| Compound | Symmetry | System | lab value | Functional | Remark | Result |
|---|---|---|---|---|---|---|
| trigonal InGa2As3 | P3m1, No. 156 | C_As defect (site 5 of 6), 1 in 18 | - | r2SCAN meta-GGA | - | a-axis lattice constant 4.049 Å; lattice constant c 20.16 Å; doped-site bond distance d_avg, averaged over the 4 nearest neighbours 2.140 Å; change in cell volume per atom -3.163 % |
| HfZrGeTiO8 | I-4 | - | - | r2SCAN meta-GGA | - | hole conductivity effective mass (directional harmonic mean) 2.041 m_0 |
| Ba2HF3 | R3m | S substituting for F (site 3 of 3), 1 in 12 | - | SevenNet-l3i5 (machine-learned potential) | - | substitution energy 4.9 eV |
| Si2GeN4 | P21/m | (010) surface, 7.4 Å film | - | HSE06@PBE | - | ionization potential (IP) 6.7 eV |
| thenardite (Na2SO4) | - | (001) facet, 15.4 Å film | - | GGA-PBEsol | - | ionization potential (IP) 7.0 eV |
| MgHfN2 | I-42d | (110) surface, 3.4 Å film | - | optB88-vdW | - | ionization potential (IP) 3.9 eV |
| Sn7S2Se5 | C2/m | - | - | vdW-DF | - | ΔH_f -0.5 eV per atom |
| InAl2Sb3 | P1 | neutral Al-on-In antisite (site 2 of 2), 24-atom cell, from the pure elements | - | SCAN | doubtful: it includes the strain energy of another functional's geometry | E_form 0.0 eV |
| monoclinic Sn2Pt2S7Se | Cm, No. 8 | - | - | r2SCAN+D3(BJ) | - | atomic volume 22 Å³/atom |
| tetragonal WSi2 | I4/mmm | (110) surface, 11.4 Å film | - | GGA-PBE | - | DOS within ~0.2 eV of E_F 0.501 states/eV per atom |
| β-MoB | Cmcm, No. 63 | (001) facet, 4.6 Å film | bulk MoB (β, Cmcm): band gap 0 eV (metallic, no gap) | GGA-PBE | - | calculated band gap E_g 0.0 eV |
| HfZrNb2O8 | I-42m | - | - | GGA-PBEsol | - | a-axis lattice constant 5.021 Å; lattice constant c 10.10 Å |
| zinc-blende CdSe | F-43m | - | a = 6.05 Å (β (cubic)), density 5.655 g/cm³ (zincblende, 300 K) | r2SCAN meta-GGA | - | a-axis lattice constant 6.133 Å; density 5.509 g/cc; average distance from each atom to its closest neighbor 2.656 Å; smallest interatomic separation 2.656 Å |
| Ba2TiRuO6 | Fm-3m | Ta substituting for Ti, 1 in 4 | - | GGA-PBEsol | - | a-axis lattice constant 7.966 Å; doped-site bond distance d_avg, averaged over the 6 nearest neighbours 1.980 Å; change in cell volume per atom 1.086 % |
| antifluorite Li2S | Fm-3m, No. 225 | (110) facet, 4.0 Å film | - | r2SCAN meta-GGA | doubtful | average distance from each atom to its closest neighbor 2.362 Å; smallest interatomic separation 2.362 Å |
| c-BP | - | Ge_P defect, 1 in 27 | - | DFT-LDA | doubtful: the moment doesn't fit the electron count, so bands are partly filled on this k-mesh | net spin magnetic moment per cell 0.632 μB; largest single-site spin moment (m_max) 0.054 μB |
| cubic NbC | F-43m, No. 216 | (110) facet, 10.2 Å film | - | GGA-PBEsol | - | average distance from each atom to its closest neighbor 2.037 Å; film thickness measured between the outermost atomic centers 8.532 Å; smallest interatomic separation 2.005 Å |
| monoclinic HfSn3S4Se4 | Pm, No. 6 | isolated sheet, 1 layer | - | GGA-PBE | doubtful | ionization potential (IP) 5.9 eV |
| rhombohedral TiNbRu4Al2 | R-3m, No. 166 | - | - | r2SCAN+SOC | doubtful | DOS within ~0.4 eV of E_F 0.443 states/eV per atom |
| trigonal HfSSe | P3m1, No. 156 | isolated sheet, 3 layers | - | PET-MAD-S 1.6+D3(BJ) (machine-learned potential) | - | cleavage energy 0.3 J/m2 |
| hexagonal TaSSe | P63mc, No. 186 | isolated sheet, 4 layers | - | DFT-LDA | - | DOS within ~0.2 eV of E_F 0.772 states/eV per atom |
| AlInO3 | R3c | neutral O vacancy, 40-atom cell | - | DFT-LDA | - | mean outward NN displacement Δr around the defect -0.025 Å; largest atomic shift in the host crystal 0.399 Å |
| B20 RuSi | - | (001) facet, 7.1 Å film | - | DFT-LDA | - | work function φ 5.0 eV |
| WMoN2 | P3m1 | (11-20) surface, 7.3 Å film | - | GGA-PBEsol | - | DOS within ~0.2 eV of E_F 0.469 states/eV per atom |